Formula; Space group; Functional; Average volume per atom [Å^3/atom]
YNi2Ge2; I4/mmm; r2SCAN; 15.9